Simulation summary

r2SCAN predicts that tetragonal RhTiCa (space group P4/nmm, #129) has a formation energy per atom of -0.51 eV atom⁻¹.
r2SCAN predicts that cubic AlBiBa2O6 (space group Fm-3m, #225) has an average atomic basin volume of barium from Bader analysis of 20.9 Å3, an average atomic basin volume of bismuth from Bader analysis of 11.9 Å3, an average atomic basin volume of aluminum from Bader analysis of 3.4 Å3 and an average atomic basin volume of oxygen from Bader analysis of 12.9 Å3.
HSE06 gives K6Co2O5 (space group P42/mnm) a size of the largest magnetic moment inside any cobalt atomic sphere of 2.39 μ_B and a size of the largest magnetic moment inside any oxygen atomic sphere of 0.16 μ_B.
r2SCAN gives Be2(BO3)F (space group R-3c) a principal component of the electric field gradient at the beryllium site of 0.159 ×10²¹ V/m², an electric field gradient asymmetry η at the beryllium nucleus of 0.00, a magnitude of e²qQ/h at the Be site of 0.204 MHz, a Be NQR frequency ν_NQR (highest line) of 0.102 MHz, a principal component of the electric field gradient at the boron site of 2.61 ×10²¹ V/m² and an electric field gradient asymmetry η at the boron nucleus of 0.00.